When Mn3Ir intermetallic (Pm-3m) is calculated with optB86b-vdW, the formation energy per atom is -0.09 eV/atom.
When ordered Ba0.5Sr0.5Ru2GeAs0.5P0.5 (Amm2) is calculated with PET-OMAD-S (machine-learned potential), the formation energy per atom is -0.64 eV/atom.
When GaB3N4 (P-43m) is calculated with RPA@r2SCAN, the formation energy per atom is -0.79 eV/atom.
When MgRuPdIn intermetallic (F-43m) is calculated with AM05, the formation energy per atom is -0.28 eV/atom.
When ordered Zr4Al0.5In0.5 (P4/m) is calculated with PET-OMat-S (machine-learned potential), the formation energy per atom is -0.18 eV/atom.
We ran mBEEF on SrMgZn2F8 (Cmmm) (remark: doubtful: it includes the strain energy of another functional's geometry) and found that its formation energy per atom is -3.20 eV/atom.
When C15 LaPt2 (Fd-3m) is calculated with r2SCAN+rVV10, the formation energy per atom is -1.15 eV/atom.
When Ga3PAsSb (Cm) is calculated with SevenNet-0 (machine-learned potential), the formation energy per atom is -0.27 eV/atom.
When ordered TaGe0.5Si1.5 (P4/nmm) is calculated with AM05 (remark: doubtful: it includes the strain energy of another functional's geometry), the formation energy per atom is -0.48 eV/atom.
When K2CaCd2Te4 (potassium calcium cadmium telluride) (C2/m) is calculated with PBEsol+D3 (remark: doubtful: it includes the strain energy of another functional's geometry), the formation energy per atom is -0.96 eV/atom.
When ZrAgAl (P-6m2) is calculated with hybrid DFT (HSE06), the formation energy per atom is -0.32 eV/atom.
When BeMgCd2Te4 (beryllium magnesium cadmium telluride) (P-42m) is calculated with AM05, the formation energy per atom is -0.46 eV/atom.
When Ti4C2SbAs (P-6m2) is calculated with DFT (PBEsol), the formation energy per atom is -0.89 eV/atom.
When Be5Zr intermetallic (P6/mmm) is calculated with rMS-RPBEl, the formation energy per atom is -0.24 eV/atom.
We ran rev-vdW-DF2 on MgHg2Zn4O7 (magnesium mercury zinc oxide) (R3m) (remark: doubtful: it includes the strain energy of another functional's geometry) and found that its formation energy per atom is -1.35 eV/atom.
When Ag6AsPS8 (Pm) is calculated with hybrid DFT (HSE06), the formation energy per atom is -0.23 eV/atom.